{"formula": "monoclinic zirconium dioxide", "case": "(F_O–v_O) defect complex, O site (4 × Zr, 2.15–2.27 Å) + O site (3 × Zr, 2.05–2.16 Å), q = +1", "xc": "r2SCAN meta-GGA", "atoms-in-molecules (AIM) charge of one zirconium atom 1.6 Å from the defect's center [e]": 2.32, "Bader charge of one O atom 2.4 Å from the defect center (lower value of the 2 types at that distance) [e]": -1.37, "partial charge q from Bader analysis of one O atom 2.4 Å away from the defect center, the higher in signed value of 2 types there [e]": -1.31, "atoms-in-molecules (AIM) charge of one oxygen atom 2.5 Å from the defect's center [e]": -1.31, "atoms-in-molecules (AIM) charge of one zirconium atom 2.7 Å from the defect's center [e]": 2.52, "atoms-in-molecules (AIM) charge of one zirconium atom 2.9 Å from the defect's center [e]": 2.68}